We ran r²SCAN with half a core hole on an O atom (neighbours Ga at 1.83 Å (which has 4 O), Ga at 1.95 Å (5 O), In at 2.21 Å (6 O); 3.92 Å from the defect) at an O vacancy (charge 0; the missing O was bonded to 2 In, 1 Ga and 1 Zn; nearest metals Zn at 1.5 Å, In at 1.9 Å, Ga at 2.5 Å, In at 2.6 Å and Zn at 3.1 Å) in amorphous In-Ga-Zn oxide (In:Ga:Zn = 2:1:2) (1 eV broadening, energy scale calibrated to ZnO's measured peak) (remark: not checked against measurements; a learned potential made the glass) and found that its peak cross-section of the O K-edge absorption (1st of 2 peaks) is 1.15 Mb and its peak cross-section of the O K-edge absorption (2nd of 2 peaks) is 0.95 Mb.